low-density a-InGaZnO4 (ρ = 5.24 g/cm³), O atom (bonded to 1 In, 2 Ga and 1 Zn; to 1 In, 1 Ga and 2 Zn without the defect; 3.51 Å from the defect) at interstitial H (charge -1; as a hydroxyl; nearest metals In at 2.6 Å, Zn at 2.6 Å, Ga at 3.0 Å, Ga at 3.0 Å and Ga at 3.1 Å) / r2SCAN (remark: such values missed their lab check; a learned potential made the glass; metals trap two of the electrons, and in HSE06 such forms are almost never as stable as charge +1) / quadrupole coupling C_Q of ¹⁷O: -2.43 MHz / field-gradient asymmetry η: 0.64
a-InGaZnO (In:Ga:Zn = 4:2:3), O atom (bonded to 1 In, 1 Ga and 1 Zn; 3.99 Å from the defect) at interstitial H (charge +1; as a hydroxyl; nearest metals Zn at 2.5 Å, Zn at 2.5 Å, In at 2.5 Å, Ga at 2.8 Å and Ga at 2.8 Å) / HSE06 on r2SCAN geometries (remark: such values missed their lab check; a learned potential made the glass) / quadrupole coupling C_Q of ¹⁷O: 4.90 MHz
a-InGaZnO (In:Ga:Zn = 1:1:4), O atom (bonded to 4 Zn; to 1 In and 3 Zn without the defect; 1.50 Å from the defect) at interstitial H (charge -1; as a hydroxyl; nearest metals Zn at 2.2 Å, Zn at 2.3 Å, In at 2.5 Å, Zn at 2.7 Å and Zn at 2.9 Å) / LAK on r2SCAN geometries (remark: such values missed their lab check; a learned potential made the glass; metals trap two of the electrons, and in HSE06 such forms are almost never as stable as charge +1; includes a lasting rearrangement of the glass) / quadrupole coupling C_Q of ¹⁷O: -1.90 MHz
amorphous In-Ga-Zn oxide (In:Ga:Zn = 1:1:2), O atom (bonded to 1 In and 3 Zn; 3.39 Å from the defect) at an O vacancy (charge 0; the missing O was bonded to 1 Ga and 3 Zn; nearest metals Ga at 1.4 Å, Zn at 1.7 Å, Zn at 2.0 Å, Zn at 2.2 Å and In at 2.9 Å) / r2SCAN (remark: such values missed their lab check; a learned potential made the glass) / quadrupole coupling C_Q of ¹⁷O: -2.80 MHz / field-gradient asymmetry η: 0.05